WC run on La2MoO6 (P21/c), Nb substituting for Mo, 1 in 4 (remark: doubtful: it includes the strain energy of another functional's geometry) finished: energy of substitution = -0.31 eV
r2SCAN meta-GGA run on YTaGe (P4/nmm), Ga substituting for Ge, 1 in 8 finished: energy of substitution = 0.73 eV
r2SCAN+rVV10 run on CaCu4P2 (R-3m, no. 166), substitutional Pb on the Cu site (6-fold site), 1 in every 16 substituted finished: energy of substitution = 2.79 eV
MACE-MPA-0+D3(BJ) (machine-learned potential) run on Ga3Al4P7 (Imm2), Zn substituting for Al (site 1 of 2), 1 in 8 finished: energy of substitution = 0.73 eV
r2SCAN+rVV10 run on Sr2SnO4 (P4_2/ncm, no. 138), substitutional Ge on the Sn site, 1 in every 4 substituted (remark: doubtful) finished: energy of substitution = -0.11 eV
BEEF-vdW run on La3SnO3 (P-1, no. 2), substitutional As on the O site (site 3 of 3), 1 in every 12 substituted (remark: doubtful: it includes the strain energy of another functional's geometry) finished: energy of substitution = 4.55 eV
DFT-LDA run on Ru2B3 (P6_3/mmc, no. 194), substitutional Sc on the Ru site, 1 in every 16 substituted (remark: doubtful: it includes the strain energy of another functional's geometry) finished: energy of substitution = 1.15 eV
r2SCAN meta-GGA run on Ti2IrNiCu2Al2 (P-4m2), Zn substituting for Cu (site 1 of 2), 1 in 8 finished: energy of substitution = 0.11 eV
r2SCAN meta-GGA run on SrAg6Sn2 (P4/mmm, no. 123), substitutional Pb on the Ag site (14-fold site), 1 in every 24 substituted finished: energy of substitution = 0.62 eV
rev-vdW-DF2 run on ZrTaV2Ge2 (P4mm, no. 99), substitutional Ti on the Zr site, 1 in every 4 substituted (remark: doubtful: it includes the strain energy of another functional's geometry) finished: energy of substitution = 0.33 eV
PET-OMat-S (machine-learned potential) run on Ti2InN MAX phase, substitutional Se on the N site, 1 in every 8 substituted finished: energy of substitution = 3.68 eV
DFT (PBEsol) run on KSrNb2O6 (Cmmm, no. 65), substitutional B on the O site (site 2 of 2), 1 in every 18 substituted finished: energy of substitution = 8.79 eV
r2SCAN meta-GGA run on theta-Al2O3, substitutional H on the O site (site 2 of 3), 1 in every 36 substituted (remark: doubtful: a missing or small moment may come from starting with too little spin, or none) finished: energy of substitution = 8.80 eV
r2SCAN+D3(BJ) run on In4SSe2Te3 (Cm, no. 8), substitutional Br on the Te site (site 1 of 3), 1 in every 9 substituted finished: energy of substitution = -1.28 eV
DFT (PBEsol) run on ScTi2Co3 (P4/mmm, no. 123), substitutional Ir on the Co site (13-fold site), 1 in every 12 substituted finished: energy of substitution = -1.08 eV
PET-OMat-S (machine-learned potential) run on Y3Ru3Zn8 (C2/m, no. 12), substitutional Mn on the Ru site (8-fold site), 1 in every 6 substituted finished: energy of substitution = -0.19 eV
r2SCAN+rVV10 run on AsP3, substitutional Pb on the As site in a sheet, 1 in every 12 substituted (remark: doubtful) finished: energy of substitution = 1.13 eV
HSE06 hybrid DFT run on Au3Ag2In3 (P63/mcm), Cd substituting for Ag, 1 in 8 finished: energy of substitution = -0.08 eV
DFT (PBEsol) run on α-TeVO4, substitutional In on the vanadium site, 1 in every 8 substituted finished: energy of substitution = 2.66 eV
DFT (PBEsol) run on Ba2LaNbO6 (C2/m, no. 12), substitutional Bi on the Nb site, 1 in every 4 substituted finished: energy of substitution = 6.54 eV
PET-OMAD-S (machine-learned potential) run on In2Al4N5As (P3m1), Cd substituting for In (site 1 of 2), 1 in 6 finished: energy of substitution = 0.82 eV
r2SCAN meta-GGA run on Sr4AuN2I (R-3m, no. 166), substitutional Te on the I site, 1 in every 4 substituted finished: energy of substitution = 1.71 eV
vdW-DF-cx run on fergusonite YNbO4 (C2/c), Sc substituting for Nb, 1 in 4 (remark: doubtful: it includes the strain energy of another functional's geometry) finished: energy of substitution = 3.24 eV
PET-OMat-S (machine-learned potential) run on Hf3Sn2S3Se7 (P3m1, no. 156), substitutional Cl on the S site (site 2 of 3), 1 in every 9 substituted (remark: doubtful: it includes the strain energy of another functional's geometry) finished: energy of substitution = -0.24 eV